Calculated properties

Compound	Space group	Functional	Result
LaPd$_{3}$Zn$_{2}$	P6/mmm, #191	DFT-r2SCAN	d$_{NN}$(Pd–Zn) 2.57 angstrom; d$_{NN}$(La–Zn) 3.22 angstrom
Ca$_{2}$ZnIn$_{2}$	C2/m, #12	DFT-r2SCAN	d$_{NN}$(Zn–In) 2.69 angstrom; d$_{NN}$(Ca–In) 3.26 angstrom
FeNi$_{5}$Zn$_{4}$	P4/mmm, #123	DFT-r2SCAN	d$_{NN}$(Fe–Ni) 2.46 angstrom; d$_{NN}$(Ni–Zn) 2.48 angstrom
ScZrCSe	P63mc	DFT-r2SCAN	d$_{NN}$(Zr–C) 2.34 angstrom; d$_{NN}$(Sc–C) 2.37 angstrom; d$_{NN}$(Sc–Se) 2.76 angstrom
Zn$_{2}$Ga$_{5}$Sn	Immm, #71	DFT-r2SCAN	d$_{NN}$(Zn–Ga) 2.54 angstrom; d$_{NN}$(Zn–Sn) 2.95 angstrom
Pd2InGa5	Immm	DFT-r2SCAN	d$_{NN}$(Pd–Ga) 2.51 angstrom; d$_{NN}$(Pd–In) 2.79 angstrom
Y$_{4}$IrInGe$_{4}$	C2/m, #12	DFT-r2SCAN	d$_{NN}$(Ir–Ge) 2.47 angstrom; nearest-neighbour spacing d(Ge–Ge) 2.61 angstrom; d$_{NN}$(In–Ge) 2.85 angstrom; d$_{NN}$(Y–Ge) 2.92 angstrom
CsKSnO$_{3}$	Cmcm, #63	DFT-r2SCAN	d$_{NN}$(Sn–O) 1.94 angstrom; d$_{NN}$(K–O) 2.60 angstrom; d$_{NN}$(Cs–O) 3.02 angstrom
CaAu2GaAl	P4/nmm	DFT-r2SCAN	d$_{NN}$(Au–Ga) 2.53 angstrom; d$_{NN}$(Au–Al) 2.58 angstrom; d$_{NN}$(Ca–Ga) 3.30 angstrom
Sr$_{2}$CuAuAs$_{2}$	P$\bar{6}$m2, #187	DFT-r2SCAN	d$_{NN}$(Au–As) 2.53 angstrom; d$_{NN}$(Cu–As) 2.53 angstrom; d$_{NN}$(Sr–Cu) 3.30 angstrom
RbCaIBr$_{2}$	P4mm, #99	r²SCAN+rVV10	d$_{NN}$(Ca–Br) 2.82 angstrom; d$_{NN}$(Ca–I) 3.07 angstrom; d$_{NN}$(Rb–Br) 3.66 angstrom
NaZn$_{2}$InCl$_{6}$	C2/c, #15	r²SCAN+rVV10	d$_{NN}$(Zn–Cl) 2.21 angstrom; d$_{NN}$(Na–Cl) 2.70 angstrom; d$_{NN}$(In–Cl) 3.01 angstrom